dissociative electron attachment to gas-phase AlH2(PH3) yielding AlH(PH3)⁻ + H was studied in CCSD(T)//ωB97X-D3(BJ) (remark: not checked against measurements), where its thermodynamic threshold (T = 0 K) equals 2.09 eV.
the product complex of the gas-phase reaction Al(CH3)3 + SiCl(OSiH3)3 → Al(CH3)2Cl + Si(CH3)(OSiH3)3 (singlet; second reactant: a molecular model of a chloride; surface modeled: silica) was studied in ωB97M-V//ωB97X-D3(BJ) (remark: not checked against measurements), where its H_rel (298 K, separated reactants as zero) equals -164.4 kJ mol⁻¹.
Within rev-vdW-DF2, CO adsorbed on the Ru(0001) surface precovered with 7.9 × 10^14 O atoms/cm² (1.02 nm² cell) is found to have a sum of net atomic Bader charges over the adsorbate of -0.13 e, a Δφ on adsorption of 0.10 eV and an upper end of the adsorbate's harmonic vibrational spectrum of 2000 cm⁻¹.
the gas-phase reaction CuCl(NMe3) → CuCl + NMe3 was studied in PBE0-D3(BJ) (remark: this method missed its lab check), where its BDE_298 equals 175.7 kJ mol⁻¹ and its ΔS of reaction at T = 298 K and p = 1 bar equals 153 J/(mol K).
gaseous MoOCl(NEt2) (name: chloro(diethylamido)oxomolybdenum) was studied in ωB97X-D3(BJ) (remark: a ground state's spin is unsure), where its Mo-O internuclear distance equals 1.661 Å, its Mo-Cl internuclear distance equals 2.305 Å, its Mo-N internuclear distance equals 1.939 Å, its Cl–Mo–N interatomic angle equals 116 deg, its Cl–Mo–O interatomic angle equals 118 deg and its N–Mo–O interatomic angle equals 120 deg.
The reaction [C2H5O]* + MoO2Cl2 → Cl* + [C2H5O]MoO2Cl at a full inhibitor layer of ethanol (bound by EtOH + OH* → C2H5O* + H2O; 5.9 per nm²) on a-HfO2 (6.7 OH/nm²) (1.19 nm² cell, gas at 10 Pa) was studied in transition-state theory on HSE06-D3(BJ)//r2SCAN+rVV10 (remark: not checked against measurements; from a constrained structure, not a true saddle; in the adsorbed product the ligand only bridges to the surface; one patch of a glass that a learned potential made; the constraint may raise the top; with estimated vibrations), where its log10 of the reverse rate constant in s⁻¹ at 400 °C equals 11.9.
perovskite SrHfO3 with 1 Sr for Hf and 1 O vacancy in 8 formula units (lowest arrangement found, stress-free, space group P1, pseudocubic axes a ≤ b ≤ c) was studied in PBEsol on r2SCAN+rVV10 geometries (remark: not checked against measurements), where its average Born effective charge of Sr along the a axis equals 2.58 e, its site-averaged b-axis Born effective charge of strontium equals 2.51 e, its average Born effective charge of Sr along the c axis equals 2.52 e, its average Born effective charge of Hf along the a axis equals 5.22 e, its site-averaged b-axis Born effective charge of hafnium equals 5.46 e and its average Born effective charge of Hf along the c axis equals 5.45 e.
Within r2SCAN+rVV10//rev-vdW-DF2, the reaction MoHCp2* → MoCp2* + H* on Mo(321) (remark: the same calculation in rev-vdW-DF2 missed its lab check) is found to have an intrinsic activation energy of the surface step, from the adsorbed reactant of 0.05 eV.
SiCl3OH* → SiCl2OH* + Cl* on Ru/Si-terminated RuSi(110) with the CsCl structure was studied in harmonic transition-state theory on RPBE//rev-vdW-DF2, where its log10(k_rev/s⁻¹) at 300 °C, per site at unit coverages equals -2.0 and its log10 of the fraction of gas-phase collisions with the surface that lead to reaction at 300 °C equals -17.7.
the hydrolytic cleavage of the Si–Cl bond in Si(OH)3-Cl in liquid water (3 further explicit waters, in pure water, an alternative to the lowest path found, direct path with no adduct) was studied in LC-ωPBE-D3(BJ)/SMD//B3LYP-D4 (remark: this method missed its lab check), where its ΔG‡ at 25 °C (maximum rise in G from the reactants or any prior minimum) equals 46.9 kJ mol⁻¹.
a 3-atom Al cluster on hydroxylated α-Al2O3(0001), with 15.3 bridging OH per nm² (lowest form found, unreacted with the surface) was studied in rev-vdW-DF2 (remark: the same calculation in r2SCAN+rVV10 missed its lab check; may include a change of the surface itself; rests on an intact structure that is metastable against reacting with the surface), where its energy gain per atom on clustering of isolated adatoms (positive if clustering is favourable) equals 0.74 eV, its binding energy of one atom to the rest of the adsorbed cluster, relative to an isolated adatom (positive if bound) equals 1.76 eV, its E/atom above the bulk metal equals 1.38 eV and its average energy per atom needed to remove all atoms of the cluster from the surface to vacuum as free atoms equals 1.97 eV.
Within optB88-vdW//rev-vdW-DF2, the reaction cyclo[C(CH2CH3)(SiI3)CHCHCHCH]* → (EtCp)* + SiI3* on Si-terminated NiSi2(111) (remark: the same calculation in rev-vdW-DF2 missed its lab check) is found to have an intrinsic activation energy of the surface step, from the adsorbed reactant of 0.79 eV and an apparent activation energy relative to the gas-phase reactant of -0.45 eV.
CH3CH2CH2C* → CH3CH2CHC* + H* on Rh(211) was studied in non-spin-polarized r2SCAN+rVV10//rev-vdW-DF2 (remark: the same calculation in rev-vdW-DF2 missed its lab check; these minima needn't be the lowest), where its forward Eb with the local minimum just ahead of the TS on the path as initial state equals 0.525 eV and its Ea,rev from the local minimum directly following the TS equals 0.643 eV.
Within LAK on r2SCAN geometries, an O atom (bonded to 3 In; 2.89 Å from the defect) at an O vacancy holding two H (charge 0; as two H on metals; the missing O was bonded to 2 In, 1 Ga and 1 Zn; nearest metals Ga at 2.2 Å, Zn at 2.2 Å, In at 2.2 Å, In at 2.3 Å and In at 3.6 Å) in amorphous indium gallium zinc oxide with an atomic ratio of In:Ga:Zn = 10:1:1 (remark: such values missed their lab check; a learned potential made the glass) is found to have a C_Q(¹⁷O) of 3.07 MHz.
Within PBEsol + transition-state theory with r2SCAN vibrations, TiSi2 [#63] (0.2 at.% excess Ti) (remark: the same calculation in r2SCAN missed its lab check on diffusion in compounds; leaves out a mechanism that could be faster; a lower path may exist) is found to have a -d ln D/d(1/kBT) at 300 °C, D being the net-transport (not tracer) diffusivity of Si along a of 0.97 eV, a log10 D_Si (cm²/s) at 100 °C, ∥ a, net transport, not tracer of -15.9, a log10 D_Si (cm²/s) at 300 °C, ∥ a, net transport, not tracer of -11.3 and a log10 D_Si (cm²/s) at 400 °C, ∥ a, net transport, not tracer of -10.0.
H_i near the HfO2/SiO2/Si0.75Ge0.25(001) interface (Si0.75Ge0.25 strained to Si) (0.4 Å into the Si0.75Ge0.25 from interface 4, the lower (001) face of Si0.75Ge0.25 against SiO2, bonded to 2 Si at charge +1, bonded to 1 Si at charge -1) was studied in TASK (remark: one site in one model; a metastable level in HSE06; the same calculation in HSE06 missed its lab check), where its thermodynamic charge transition level ε(+1/0) referenced to the Si0.75Ge0.25 valence band maximum equals 0.63 eV.
Within RPBE on r2SCAN+rVV10 geometries, a parallel-plate capacitor of wurtzite-type Al0.67Sc0.33N(0001) with both Al(111) plates grounded (8 cation planes thick, ordered alloy with zigzag chains of the rarer cation, fcc Al strained to fit the film, abrupt single-domain model) (remark: not checked against measurements; an electrode reconstructed) is found to have an out-of-plane electric field in the film (negative when opposite to the polarization) of 0.8 MV/cm.
Within DFT (PBEsol), polar o-ZrO2 with 6.25% of the cations replaced by In and 1.56% of the O sites left vacant as compensation ((111) film at -2% biaxial strain, one quasi-random Zr30In2O63 cell, single domain, axis 1 the long one and 3 along the polarization as counted from fluorite) (remark: not checked against measurements) is found to have a piezoelectric modulus e33 of -1.80 C/m², a piezoelectric modulus e31 of -1.03 C/m², a piezoelectric modulus e32 of -1.70 C/m², a piezoelectric modulus e15 of -0.06 C/m² and a piezoelectric modulus e24 of 0.80 C/m².
Within r2SCAN with HSE06 band edges, Ga on Te's site in alpha-TeO2 [P41212] (remark: a lower state may be missing; the carriers may be the host's own; a charge may not be stable) is found to have a zero-phonon line for hole capture in charge state -3 of 3.52 eV, a Franck-Condon shift dFC for capture of a hole by a center of charge -3 of 1.03 eV, an average phonon energy for hole capture in charge state -3 of 43 meV, a classical NMP hole-capture barrier (initial charge state -3) of 1.50 eV and an emission bandwidth at 300 K for hole capture by a center of charge -3 of 0.60 eV.
Within r2SCAN+rVV10, the reaction Si-O + HCl → Si-Cl + H-O of one molecule with one Si-O bond in a-SiO2 with OH:Si = 1:6 (Si36O75H6 cell) (at one 1.64 Å bond picked as typical, with the attacked Si bonded to 4 O, and the leaving O to 2 Si at an angle of 132° to the bond) (remark: this method missed its lab check on reaction energies; the glass is a bond-switching model; includes a lasting rearrangement of the glass) is found to have a ΔG of reaction at 25 °C, 1 bar per gas of 1.08 eV, a ΔG of reaction at 400 °C, 1 bar per gas of 1.65 eV and a ΔG of reaction at 900 °C, 1 bar per gas of 2.37 eV.
Within r2SCAN+rVV10, the reaction Ge-S + H2O → Ge-OH + H-S of one molecule with one Ge-S bond in a-GeS2 (at one 2.14 Å bond picked for a low transition state and for a low product, with the attacked Ge bonded to 3 S, and the leaving S to 2 Ge at an angle of 100° to the bond) (remark: this method missed its lab check on reaction energies; a learned potential made the glass; the attacked bond doesn't fully break) is found to have a ΔG of reaction at 25 °C, 1 bar per gas of -0.37 eV, a ΔG of reaction at 400 °C, 1 bar per gas of 0.21 eV and a ΔG of reaction at 900 °C, 1 bar per gas of 0.94 eV.
a pair of neutral Al and Mo atoms in vacuum (lowest electronic state found, spin-unrestricted) was studied in scalar-relativistic ωB97M-V (remark: unlike r2SCAN's), where its difference between the numbers of majority- and minority-spin electrons at 1.2 Å equals 1 and its difference between the numbers of majority- and minority-spin electrons at 2 Å equals 3.
Within harmonic transition-state theory on rev-vdW-DF2, the reaction N(CH3)2* + NH3* → HN(CH3)2* + NH2* on the Hf/N-terminated HfN(100) surface (remark: this method missed its lab check on barriers; the program warned about an electronic state; a lower minimum lies just before the saddle) is found to have a log10 of the forward reaction rate per site in s⁻¹ at unit coverages and 200 °C of 10.0, a log10 of the forward reaction rate per site in s⁻¹ at unit coverages and 300 °C of 10.2 and a log10 of the forward reaction rate per site in s⁻¹ at unit coverages and 400 °C of 10.3.
Within DFT (r2SCAN), a Ga atom (neighbours O at 1.84, 1.84, 1.85 and 1.90 Å; nearest metal Ga at 3.17 Å; 4.08 Å from the defect) at an O vacancy (charge +1; the missing O was bonded to 3 Ga; nearest metals Ga at 1.6 Å, Ga at 1.8 Å, Ga at 2.1 Å, Ga at 3.2 Å and Ga at 3.9 Å) in amorphous In-Ga oxide (In:Ga = 1:5) (remark: not checked against measurements; a learned potential made the glass; this method's Ga and In couplings were 30 to 70% too small in two measured radicals; the isotropic part lacks core polarization; this form is never the stable one in HSE06) is found to have an isotropic hyperfine coupling a_iso of gallium-69 of 71.1 MHz, a smallest-magnitude principal value of the ⁶⁹Ga hyperfine tensor of 67.6 MHz, a ⁶⁹Ga HFC tensor principal value of intermediate magnitude of 67.7 MHz and a largest-magnitude principal value of the ⁶⁹Ga hyperfine tensor of 78.1 MHz.
Si(GeH3)2(OH)–GeH3 + H2O (aqueous Si–Ge cleavage, SiGe cluster model) (3 further explicit waters, in pure water, associative path) was studied in r2SCAN-D4/SMD//B3LYP-D4 (remark: this method missed its lab check), where its free energy of the product complex with respect to the isolated reactants at 25 °C equals -56.4 kJ mol⁻¹.
A C atom (bonded to 3 Si at 1.80 Å; 0.0 Å from the defect's centre; 0.7 Å into the 4H-SiC from the interface at the C face (000-1) of 4H-SiC) at a C dangling bond (backed by three Si) (charge -1; 0.7 Å into the 4H-SiC from the interface at the C face (000-1) of 4H-SiC) in a stack of polar-face SiO2/4H-SiC interface model 3 was studied in PBEsol ΔSCF on HSE06 geometries (remark: atoms' shifts narrowly missed their lab check; one small model of the interface), where its C 1s chemical shift relative to the same atom in the absence of the defect equals -2.23 eV, its initial-state term of ΔEB(C 1s) relative to the same atom in the defect-free model equals -1.80 eV and its ΔEB^final(C 1s), screening term only, vs. the same atom without the defect equals -0.43 eV.
Within ωB97X-D3(BJ), the TS of the ligand exchange TiI4(g) + SiCl4(g) → TiClI3(g) + SiCl3I(g) (singlet path) is found to have an unsigned imaginary frequency νi of 59 cm⁻¹ and a sum of Hirshfeld charges on the atoms of the first reactant of 0.09 e.
Within hybrid DFT (HSE06), a zinc-on-indium antisite defect in ZnGaInO4 [#10] (with its cations ordered, in its lowest form at each charge) (remark: not checked against measurements) is found to have a P_min (q = -1, EF at VBM), lowest principal value of the elastic dipole tensor Pij (P > 0 for expansion) of -6.1 eV, an intermediate principal double-force moment of the defect (elastic dipole, positive = expansive), charge -1, Fermi level at the top of the valence band of -4.9 eV and a P_max(q = -1, EF = E_VBM), largest eigenvalue of the elastic dipole tensor (positive = expansion) of -3.7 eV.
Within transition-state theory on HSE06-D3(BJ)//r2SCAN+rVV10, (cyclopentadienyl)tris(dimethylamido)hafnium adsorbed on a full inhibitor layer of benzotriazole (bound by benzotriazole + NH2* → C6H4N3* + NH3; 3.4 per nm²) on a-Si3N4 slab terminated by NH2 (4.3 nm⁻²) and NH (4.3 nm⁻²) (1.16 nm² cell, gas at 10 Pa) (remark: not checked against measurements; one patch of a glass that a learned potential made; the slab has a lower form; with estimated vibrations) is found to have a log10 θeq of the intact molecule at 250 °C, neglecting reactions of -8.3.
Al interstitial in a-TiSi (relaxed from the largest voids, mean over sites) was studied in RPBE on r2SCAN geometries (remark: not checked against measurements; a learned potential made the glass), where its solution energy relative to bulk Al equals 0.54 eV.
polar o-ZrO2 with 3.12% of the cations replaced by Sr and 1.56% of the O sites left vacant as compensation ((111) film at -1% biaxial strain, one quasi-random Zr31SrO63 cell) was studied in r2SCAN+rVV10 (remark: not checked against measurements), where its lattice parameter a equals 5.259 Å, its b equals 5.048 Å and its c lattice parameter equals 5.088 Å.
Argon in an interstitial position in rutile TiO2 was studied in DFT (r2SCAN), where its nearest-neighbour Ar–O distance, charge state 0 equals 2.36 Å.